Computed values

Formula, Space group, Case, Method, Remark, Result
cubic intermetallic Co3Fe, Pm-3m, -, MS2, doubtful: it includes the strain energy of another functional's geometry, energy of formation -0.1 eV per atom
monoclinic tantalum vanadium molybdenum silicide (TaVMoSi6), P2, -, GGA-PBEsol, -, density of states within about 0.2 eV of the Fermi level 0.405 states/eV per atom
A15 Mo3Al, -, -, r²SCAN, -, density of states at the Fermi level 0.412 states/eV per atom
Ge2Bi2Te5, Cm, +1% biaxial strain in the (010) plane, optB88-vdW, -, "energy relative to the unstrained cell 1.238 meV/atom; mean in-plane stress, positive in tension 0.556 GPa"
monoclinic Hg6SeTe5, P2/m, -, PET-OMAD-S (machine-learned potential), -, volume 27 Å³ per atom
ordered MoS1.5Se0.5, -, sheet, GGA-PBEsol, doubtful, ionization potential 6.0 eV
tetragonal intermetallic MnCoPd3Ni3, P-4m2, -3% equibiaxial strain in (001), GGA-PBE, -, "density of states within about 0.2 eV of the Fermi level 1.072 states/eV per atom; spin polarisation near the Fermi level -62.97 %; largest spin moment on one atom 3.754 μB; energy relative to the unstrained cell 18.17 meV/atom; mean in-plane stress, positive in tension -7.712 GPa"
hexagonal bismuth tantalum telluride (BiTaTe4), P-6m2, -, optB88-vdW, -, density of states within about 0.2 eV of the Fermi level 0.888 states/eV per atom